Calculated properties

- gas-phase dissociative electron attachment e⁻ + As(tBu)Cl2 → As(tBu)Cl⁻ + Cl: CCSD(T)//ωB97X-D3(BJ) (remark: not checked against measurements) 0 K thermochemical threshold energy 1.90 eV
- dissociative electron capture by gaseous CrO₂Br to give CrOBr + O⁻: r²SCAN-D4//ωB97X-D3(BJ) (remark: not checked against measurements; the double hybrid and the other functionals disagree) 0 K thermochemical threshold energy 3.65 eV
- H-atom loss on electron ionization of gaseous InH₂(OH) (products: InH(OH)⁺ + H + 2 e⁻): PBE0-D3(BJ)//ωB97X-D3(BJ) (remark: not checked against measurements) 0 K thermochemical threshold energy 9.92 eV
- gas-phase DEA channel Ir(OAc) + e⁻ → Ir⁻ + OAc: B2GP-PLYP-D3(BJ)//ωB97X-D3(BJ) (remark: not checked against measurements; a ground state's spin is unsure) 0 K thermochemical threshold energy 1.56 eV
- gas-phase ion-pair dissociation e⁻ + AlCl₂ → AlCl⁺ + Cl⁻ + e⁻: r²SCAN-D4//ωB97X-D3(BJ) (remark: not checked against measurements) 0 K thermochemical threshold energy 8.74 eV
- gas-phase dissociative ionization e⁻ + SnMe2F2 → SnMeF2⁺ + CH3 + 2 e⁻: PBE0-D3(BJ)//ωB97X-D3(BJ) (remark: not checked against measurements) 0 K thermochemical threshold energy 11.20 eV
- gas-phase dissociative electron attachment e⁻ + AlCl(OMe) → AlCl + OCH3⁻: PBE0-D3(BJ)//ωB97X-D3(BJ) (remark: not checked against measurements) 0 K thermochemical threshold energy 1.37 eV
- the gas-phase ion-pair formation e⁻ + RuOCl3 → RuOCl2⁺ + Cl⁻ + e⁻: PBE0-D3(BJ)//ωB97X-D3(BJ) (remark: not checked against measurements) 0 K thermochemical threshold energy 8.63 eV
- gas-phase dissociative ionization e⁻ + AlCl2(OtBu) → AlCl2⁺ + OtBu + 2 e⁻: ωB97M-V//ωB97X-D3(BJ) (remark: not checked against measurements) 0 K thermochemical threshold energy 12.72 eV
- formation of the C₆H₆⁺ fragment ion via e⁻ + W(C₆H₆) → W + C₆H₆⁺ + 2e⁻ in the gas phase: CCSD(T)//ωB97X-D3(BJ) (remark: not checked against measurements; a large triples correction; a ground state's spin is unsure) 0 K thermochemical threshold energy 11.38 eV
- Ag⁺ + Br + 2e⁻ channel of gas-phase AgBr electron ionization: PBE0-D3(BJ)//ωB97X-D3(BJ) (remark: not checked against measurements; includes a large, rough spin-orbit shift) 0 K thermochemical threshold energy 10.39 eV
- gas-phase dissociative ionization e⁻ + Ir(cod) → Ir⁺ + cod + 2 e⁻, cod: 1,5-cyclooctadiene: ωB97M-V//ωB97X-D3(BJ) (remark: not checked against measurements; far from the other functionals; includes a large, rough spin-orbit shift; a ground state's spin is unsure) 0 K thermochemical threshold energy 11.85 eV
- dissociative electron capture by gaseous MoOCl to give MoCl + O⁻: PBE0-D3(BJ)//ωB97X-D3(BJ) (remark: not checked against measurements) 0 K thermochemical threshold energy 4.59 eV
- reaction WCl(NH₂)(g) + e⁻ → WCl⁻(g) + NH₂(g): r²SCAN-D4//ωB97X-D3(BJ) (remark: not checked against measurements; a ground state's spin is unsure) 0 K thermochemical threshold energy 2.80 eV
- the gas-phase dissociative ionization e⁻ + ZrF(NH2) → Zr(NH2) + F⁺ + 2 e⁻: B2GP-PLYP-D3(BJ)//ωB97X-D3(BJ) (remark: not checked against measurements; a ground state's spin is unsure; spin-contaminated) 0 K thermochemical threshold energy 24.04 eV
- dissociative electron capture by gaseous SbOF₃ to give SbOF₂ + F⁻: ωB97M-V//ωB97X-D3(BJ) (remark: not checked against measurements; unsure, as CCSD(T) disagrees) 0 K thermochemical threshold energy 0.20 eV